Q: What does GGA-PBE give for Al2In2AsSb3 in Cmm2 (remark: doubtful: it includes the strain energy of another functional's geometry)?
A: The energy of mixing ΔE_mix (reference states: Al4AsSb3 and In4AsSb3, both in space group P-43m) is 12.01 meV/atom.

Q: What does LDA give for Sb2STe2 in R3m?
A: The hole conductivity effective mass (directional harmonic mean) is 0.249 mₑ.

Task: estimate the LDA result for the (0001) surface plane of dhcp Co in P63/mmc (film 6.0 angstroms in thickness).
Answer: density of states within about 0.2 eV of the Fermi energy 1.235 states/eV per atom, spin polarization ratio near the Fermi energy -68.63 % and maximum local spin moment 1.652 μ_B

Task: estimate the LDA result for the (010) surface plane of orthorhombic ZnSiN2 (film 15.6 angstroms in thickness) (remark: doubtful: it includes the strain energy of another functional's geometry).
Answer: E_surf 2.57 J m-2

Q: What does PBE+D3 give for N-site C (C_N) (site 2 of 2) in β-Ge3N4 (1 of 16 replaced) (remark: doubtful: it includes the strain energy of another functional's geometry)?
A: The substitutional energy is 2.52 eV.

Task: estimate the PBE+D3(BJ) result for SbNbTe4 in Pmn21.
Answer: density of states within about 0.4 eV of the Fermi energy 0.540 states/eV per atom

Q: What does MACE-MPA-0 (machine-learned potential) give for the (100) surface plane of NbP2 in C2/m (film 11.6 angstroms in thickness)?
A: The E_surf is 1.82 J m-2.

Q: What does PBE+D3(BJ) give for an atomically thin sheet of PbCdTe2 in R3m (1 monolayer) (remark: doubtful)?
A: The ionisation energy is 5.36 eV.

Task: estimate the GGA-PBE result for a sheet of Sb8Se6Te5S.
Answer: hole conductivity effective mass (directional harmonic mean) 0.252 mₑ

Task: estimate the GGA-PBEsol result for Pt-site Zn (Zn_Pt) in Co2PtNi in Pmmm (Zn doping level: 12.5%).
Answer: density of states within about 0.4 eV of the Fermi energy 1.161 states/eV per atom, spin polarization ratio near the Fermi energy -65.50 %, total magnetization of the cell 35.79 μ_B and maximum local spin moment 1.761 μ_B

Measurements on HfO2 (phase not stated) find an electron affinity of 2.5 eV.
Q: What does GGA-PBEsol give for the (100) surface of anatase HfO2 in I41/amd (4.0 Å film)?
A: The EA is 2.88 eV.

Task: estimate the GGA-PBE result for the (100) surface plane of Ga2AlP3 in I-4m2 (film 3.9 angstroms in thickness).
Answer: EA 3.67 eV